DFT results

With r2SCAN, we obtain for Sb substituting for Si at the coincidence interface of tetragonal MoSi2(110) with bcc Ta(110) (most stable site, one solute atom per 1.06 nm², matched at 3:7 surface cells, rotated by 24.7°, Ta strained by 1.4% and -3.1%) (remark: an idealized interface, with no sites tried inside the Ta) a shortest Sb-Mo distance from the solute of 2.63 Å, a shortest Sb-Si distance from the solute of 2.67 Å, a shortest Sb-Ta distance from the solute of 2.73 Å, a Bader charge of the Sb solute of -0.33 e and a Voronoi volume of the Sb solute of 15.4 Å³.